{"formula": "GaBNP", "sg": "P-6m2", "case": "+2.4% biaxial strain in the (0001) plane, other dimensions held", "xc": "PBE+D4", "total energy per atom referenced to zero strain [meV per atom]": 28.92, "avg. in-plane stress (+ = tension) [GPa]": 12.43}
{"formula": "zinc-blende indium(III) antimonide", "case": "+2% uniaxial strain along [110]", "xc": "PBE+D3", "total energy per atom referenced to zero strain [meV per atom]": 2.296, "applied uniaxial stress (σ > 0 for tension) [GPa]": 1.036}
{"formula": "Zr₂BaPbO₆", "sg": "P4/mmm", "case": "-2% uniaxial strain along [100]", "xc": "PBEsol", "total energy per atom referenced to zero strain [meV per atom]": 5.649, "applied uniaxial stress (σ > 0 for tension) [GPa]": -6.166}
{"formula": "CuCoNb", "sg": "Imma", "case": "+2.4% uniaxial strain along [001], other dimensions held", "xc": "SevenNet-0 (machine-learned potential)", "total energy per atom referenced to zero strain [meV per atom]": 5.555, "applied uniaxial stress (σ > 0 for tension) [GPa]": 5.420}
{"formula": "Hf₂S₃O", "sg": "P2₁", "case": "-2.4% biaxial strain in the (100) plane", "xc": "PET-MAD-S 1.6 (machine-learned potential)", "total energy per atom referenced to zero strain [meV per atom]": 10.63, "avg. in-plane stress (+ = tension) [GPa]": -3.841}
{"formula": "ordered AlP₀.₅As₀.₅", "sg": "R3m", "case": "+1.2% shear strain between [0001] and [1-100]", "xc": "MACE-MPA-0 (machine-learned potential)", "total energy per atom referenced to zero strain [meV per atom]": 0.341, "stress in shear [GPa]": 0.414}
{"formula": "GaAlP2", "sg": "P-4m2", "case": "+1.5% biaxial strain in the (001) plane", "xc": "PBE", "total energy per atom referenced to zero strain [meV per atom]": 3.666, "avg. in-plane stress (+ = tension) [GPa]": 1.882}
{"formula": "Al₄In₂N₅P", "sg": "P3m1", "case": "-1% biaxial strain in the (0001) plane", "xc": "PET-MAD-S 1.6 (machine-learned potential)", "total energy per atom referenced to zero strain [meV per atom]": 2.373, "avg. in-plane stress (+ = tension) [GPa]": -2.872}
{"formula": "ordered Ga₁.₅Al₀.₅O₃", "sg": "R3", "case": "+2.4% uniaxial strain along [1-100]", "xc": "MACE-MPA-0+D3(BJ) (machine-learned potential)", "total energy per atom referenced to zero strain [meV per atom]": 4.818, "applied uniaxial stress (σ > 0 for tension) [GPa]": 6.654}
{"formula": "Al₃Ag", "sg": "P4/mmm", "case": "-3% biaxial strain in the (001) plane", "xc": "r²SCAN", "total energy per atom referenced to zero strain [meV per atom]": 21.63, "avg. in-plane stress (+ = tension) [GPa]": -7.659}
{"formula": "ordered Cd₀.₂₅Zn₀.₇₅S₀.₅Te₀.₅", "sg": "Cmm2", "case": "+2% biaxial strain in the (010) plane", "xc": "PBEsol", "total energy per atom referenced to zero strain [meV per atom]": 5.608, "avg. in-plane stress (+ = tension) [GPa]": 1.957}
{"formula": "Ti₃NbSi₈", "sg": "Pmm2", "case": "-2% uniaxial strain along [100]", "xc": "PBEsol", "total energy per atom referenced to zero strain [meV per atom]": 4.211, "applied uniaxial stress (σ > 0 for tension) [GPa]": -4.664}